Calculated properties

According to GGA-PBE, the (001) facet of OsSbSe in #14 (8.8 Å film) (remark: doubtful: it includes the strain energy of another functional's geometry) has an E_surf of 1.16 J m⁻². According to GGA-PBE, the (110) facet of ordered Ge0.5Si0.5O2 in #20 (5.0 Å film) has a calculated energy gap of 4.33 eV. At the revTPSS level, Co2PtPd in #65 shows a mean density of states in a window of roughly ±0.4 eV centred on EF of 1.076 states/eV per atom, a spin polarization near EF of -66.44 % and a maximum atom-resolved spin moment of 1.976 Bohr magnetons. According to GGA-PBE, the (010) facet of Y2Cl3 in #12 (5.8 Å film) has a mean NN distance of 2.680 Å, a film thickness (nucleus to nucleus) of 4.349 Å and a minimum interatomic distance of 2.586 Å. According to r²SCAN, the (100) surface of InAl2Sb3 in I-4m2 (11.1 Å film) has a mean NN distance of 2.696 Å, a film thickness (nucleus to nucleus) of 9.637 Å and a minimum interatomic distance of 2.633 Å. According to GGA-PBE, Hf2Ti5N7 in #12 has a mean density of states in a window of roughly ±0.4 eV centred on EF of 0.398 states/eV per atom. According to GGA-PBE, the (111) facet of RhAl3 in #221 (8.9 Å film) has a WF of 4.42 eV. At the GGA-PBE level, MgSn2Br6 in #162 shows a directional harmonic mean hole mass ⟨1/mh*⟩⁻¹ of 0.518 m_e.